Simulation summary

r2SCAN+rVV10 run on a free-standing (101) film of 8 cation layers cut from polar orthorhombic (Pca21) HfO2, polar axis c, with 1 HCl taken up on each face per 36 Å² cell (remark: not checked against measurements; includes the effect of the field from its faces' net charge; the bare film is only metastable; it may have no barrier to the lower form; only metastable) finished: binding energy per adsorbed HCl relative to the pristine film (negative for favorable binding) = -2.942 eV
HSE06 on r2SCAN+rVV10 geometries run on vacuum-separated Hf₀.₅Zr₀.₅O₂ (010) slab containing 6 cation planes and constructed from the non-centrosymmetric orthorhombic structure (space group Pca2_1), polar axis: c, ordering: alternate Hf and Zr planes, adsorbate loading per face: 1 HF per 27 Å² (remark: not checked against measurements; the bare film is only metastable) finished: binding energy per adsorbed HF relative to the pristine film (negative for favorable binding) = -2.230 eV
LDA on r2SCAN+rVV10 geometries run on a free-standing (011) film of 8 cation layers cut from non-polar orthorhombic (Pbcn) ZrO2, indexed on a 5.0 × 5.6 × 5.2 Å cell, with 2 H2O taken up on each face per 38 Å² cell (remark: the same calculation in r2SCAN+rVV10 missed its lab check; the Pbcn crystal isn't quite a minimum; the bare film is only metastable; it may have no barrier to the lower form; only metastable) finished: binding energy per adsorbed H₂O relative to the pristine film (negative for favorable binding) = -1.727 eV
r2SCAN+rVV10 run on substrate-free film with 6 layers of cations cut parallel to (001) from a theta-phase Al₂O₃ crystal (C2/m), indices based on a 11.8 × 2.9 × 5.6 Å unit cell, 2×1 supercell, coverage of 2 HF per 34 Å² on each side (remark: not checked against measurements) finished: binding energy per adsorbed HF relative to the pristine film (negative for favorable binding) = -3.185 eV